Calculated properties

* hafnium chromium germanide HfCrGe (I4/mmm): r²SCAN mean interband ε2 from 800 to 2500 nm 28
* ordered Nb₂Ga₀.₅Al₀.₅ (P4/mcc): r²SCAN mean interband ε2 from 800 to 2500 nm 39
* Cu5Au4Zn (C2/m): r²SCAN mean interband ε2 from 800 to 2500 nm 17
* Ba3Zn2Sn2 (C2/m): r²SCAN mean interband ε2 from 800 to 2500 nm 16
* La₆FeNiIn₂ intermetallic (I4mm): r²SCAN mean interband ε2 from 800 to 2500 nm 34
* Mg₄NiRh₃ intermetallic (R-3m): r²SCAN mean interband ε2 from 800 to 2500 nm 17
* Ba₂AlSn₃ intermetallic (Cm): r²SCAN mean interband ε2 from 800 to 2500 nm 10
* PdCu₂ intermetallic (I4/mmm): r²SCAN mean interband ε2 from 800 to 2500 nm 25
* YNiGe2 (Cmcm): r²SCAN mean interband ε2 from 800 to 2500 nm 27
* lanthanum palladium germanide La₂Pd₂Ge (Immm): r²SCAN mean interband ε2 from 800 to 2500 nm 29
* Sc₂NbPd₉ intermetallic (P4/mmm): r²SCAN mean interband ε2 from 800 to 2500 nm 17
* zirconium aluminum antimonide Zr₅AlSb₂ (I4/mcm): r²SCAN mean interband ε2 from 800 to 2500 nm 38
* Y₃Pt₂Ga₉ intermetallic (Immm): r²SCAN mean interband ε2 from 800 to 2500 nm 31
* SrZrIr₂Al intermetallic (I-4m2): r²SCAN mean interband ε2 from 800 to 2500 nm 26
* palladium boride Pd₄B (I4₁/amd): r²SCAN mean interband ε2 from 800 to 2500 nm 33
* strontium aluminum germanide Sr₃Al₄Ge₂ (P-62m): r²SCAN mean interband ε2 from 800 to 2500 nm 32
* palladium germanide Pd₂Ge₃ (Pnma): r²SCAN mean interband ε2 from 800 to 2500 nm 45
* TmIrSn intermetallic (P-62m): r²SCAN mean interband ε2 from 800 to 2500 nm 23
* vanadium chromium boride VCrB₄ (Immm): r²SCAN mean interband ε2 from 800 to 2500 nm 42
* titanium vanadium nitride TiVN (P2₁/c): r²SCAN mean interband ε2 from 800 to 2500 nm 42
* scandium ruthenium boride Sc₃RuB₇ (Cmcm): r²SCAN mean interband ε2 from 800 to 2500 nm 24
* Ti₄Sb₂AsP (P-3m1): r²SCAN mean interband ε2 from 800 to 2500 nm 34
* Ba₂InGa₄Al₃ intermetallic (P-4m2): r²SCAN mean interband ε2 from 800 to 2500 nm 25
* titanium cobalt nitride Ti₆Co₂N (P2₁/c): r²SCAN mean interband ε2 from 800 to 2500 nm 41